Formula, System, Theory, Remark, Result
clean Si(111)-2×2 with adatoms, "band of the umbrella of SiH3 bonded to Si (one mode per cell) at the reacting site after the step Si2H6(g) → Si2H5* + H* (at an adatom and the nearest rest atom (bare Si and bare Si)), 1.5 nm² cell", r2SCAN+rVV10, the product may have lower forms, harmonic frequency ω 864 cm⁻¹; harmonic vibrational frequency upon H-to-D isotopic substitution 639 cm⁻¹
α-cristobalite SiO2(101) slab bearing 4.9 NH2 per square nanometer of surface, "band of the rock of NH2 bonded to Hf and Si (2 modes per cell) at the reacting site after the step N-H* + Hf(NEtMe)4 → N-Hf(NEtMe)3* + HNEtMe, simulation cell of 1.6 nm²", PBEsol, "such values missed their lab check in r2SCAN+rVV10; one of several forms of this termination; the product may have lower forms; less sure, as it couples to atoms that were held", intensity-weighted average harmonic wavenumber 522 cm⁻¹